substitutional Ru on Cu sites at the (112)[1-10] symmetric tilt grain boundary of θ-phase CuAl2, substituting for Cu 1.5 Å from the boundary plane, one solute atom per 0.83 nm²; r2SCAN meta-GGA (remark: not checked against measurements); segregation energy from a substitutional site in bulk CuAl2 (negative if bound) -0.74 eV
Si replacing Al at the metastable variant of the coincidence interface between θ-CuAl2(001) with Al termination and WC-type TaN(0001) with Ta termination, one solute atom per 1.08 nm², matched at 3:15 surface cells, rotated by 15°, TaN strained by 0.1% and -3.7%; r2SCAN meta-GGA (remark: not checked against measurements; an idealized interface, with no sites tried inside the TaN; the clean interface may be only metastable); segregation energy from a substitutional site in bulk CuAl2 (negative if bound) (most stable site) -0.45 eV